When Mo((CH3)3CN)2(N(CH3)2)2 adsorbed on Mo/Si-terminated tetragonal MoSi2(110) is calculated with rev-vdW-DF2, the shortest bond from adsorbate Mo to surface Si is 2.52 Å, the shortest bond from adsorbate Mo to surface Mo is 2.98 Å, the shortest bond from adsorbate H to surface Mo is 2.09 Å, the shortest bond from adsorbate N to surface Mo is 1.94 Å, the C-C bond length within the adsorbate is 1.54 Å and the longest Mo-N bond length within the adsorbate is 2.35 Å.